First-principles data

(010)-oriented orthorhombic CdZnO2 surface [Pna21, No. 33], 6.9 Å thick film; HSEsol; computed smallest direct gap 2.239 eV
Ti2SnO6 [P-31m], (11-20) surface, 10.0 Å film; HISS+SOC; computed smallest direct gap 4.824 eV